Calculated properties

r²SCAN predicts that B substituting for Zn (site 2 of 4) in Zn4S3Se in Pmc21 (1 in 16) has a ΔE<sub>sub</sub> of 3.96 eV.
r²SCAN+SOC gives the Nb<sub>Sc</sub> defect (next to 6 Ag, 2 Bi and 6 Sc) in Sc<sub>6</sub>Ag<sub>5</sub>Bi in C2/m (1 of 12 replaced) (remark: doubtful: it includes the strain energy of another functional's geometry) a ΔE<sub>sub</sub> of 1.70 eV.
MACE-MPA-0 (machine-learned potential) gives the Ag<sub>Mg</sub> defect in inverse spinel magnesium indium oxide in Imma (1 of 4 replaced) a ΔE<sub>sub</sub> of 5.86 eV.
mBEEF predicts that Sb substituting for Sn (site 1 of 2) in La8Sn5P in I-4 (1 in 10) (remark: doubtful: it includes the strain energy of another functional's geometry) has a ΔE<sub>sub</sub> of -0.84 eV.
rVV10 gives Te substituting for Se (site 1 of 4) in 6R-TaSe2 in R3m (1 in 16) (remark: doubtful: the cells may differ in a second way, such as a distortion that only some of them made, so their differences needn't come from the stated change) a ΔE<sub>sub</sub> of 0.73 eV.
r²SCAN predicts that a vanadium substitutional on Ti in TiSi<sub>3</sub>C<sub>4</sub> in Amm2 (1 of 6 replaced) has a ΔE<sub>sub</sub> of 0.93 eV.
r²SCAN+rVV10 predicts that the Fe<sub>Mn</sub> defect in Mg<sub>3</sub>MnO<sub>4</sub> in Cmmm (1 of 8 replaced) has a ΔE<sub>sub</sub> of 1.37 eV.
r²SCAN predicts that the Sn<sub>Mo</sub> defect in β-molybdenum diboride in R-3m (1 of 8 replaced) has a ΔE<sub>sub</sub> of 5.36 eV.
r²SCAN gives the Zn<sub>Al</sub> defect (site 2 of 2) in ordered Ga<sub>0.25</sub>Al<sub>0.75</sub>N in P-4m2 (1 of 24 replaced) a ΔE<sub>sub</sub> of 4.78 eV.
PET-OMat-S (machine-learned potential) gives Au substituting for Co in B2 CoGa in Pm-3m (1 in 16) a ΔE<sub>sub</sub> of 1.36 eV.
r²SCAN+SOC gives the S<sub>As</sub> defect (next to 4 Ti) in Ba<sub>2</sub>Ti<sub>2</sub>Fe<sub>2</sub>As<sub>4</sub>O in Fmmm (1 of 12 replaced) (remark: doubtful: it includes the strain energy of another functional's geometry) a ΔE<sub>sub</sub> of -1.11 eV.
r²SCAN+rVV10 gives the Ni<sub>Si</sub> defect in Y<sub>3</sub>FeAl<sub>3</sub>Si<sub>2</sub> in P-62m (1 of 6 replaced) a ΔE<sub>sub</sub> of 1.39 eV.
OFR2 predicts that the Si<sub>O</sub> defect in ilmenite cadmium metastannate in R-3 (1 of 24 replaced) (remark: doubtful: it includes the strain energy of another functional's geometry) has a ΔE<sub>sub</sub> of 5.39 eV.
AM05 predicts that the Mn<sub>Cr</sub> defect (site 1 of 2) in Cr<sub>3</sub>C<sub>2</sub> (chrome carbide) in Cmcm (1 of 18 replaced) (remark: doubtful: it includes the strain energy of another functional's geometry) has a ΔE<sub>sub</sub> of 0.08 eV.
r²SCAN+SOC gives the B<sub>C</sub> defect (next to 5 Hf and 1 Mo) in Hf<sub>3</sub>MoC<sub>4</sub> in P-1 (1 of 16 replaced) (remark: doubtful: it includes the strain energy of another functional's geometry) a ΔE<sub>sub</sub> of 0.77 eV.
BEEF-vdW gives the Hg<sub>Zn</sub> defect (site 2 of 3) in Cd<sub>3</sub>Zn<sub>3</sub>S<sub>2</sub>Se<sub>4</sub> in Cm (1 of 9 replaced) (remark: doubtful: it includes the strain energy of another functional's geometry) a ΔE<sub>sub</sub> of 1.41 eV.